At the r2SCAN level, cleavage along a (111) plane doped with Pd at Al sites in Al (space group Fm-3m) (Pd coverage 3.63 atoms nm⁻² or 1 per 4 primitive 1×1 cells, no net cell charge, cleavage through a 2.30 Å interlayer gap) (remark: this method missed its lab check) shows a change in the relaxed work of separation per Pd atom (its segregation energy from the crystal to the new surface, negative if it embrittles) of -0.09 eV and a relative change in the relaxed work of separation (from the pure crystal's) of -2.8 %.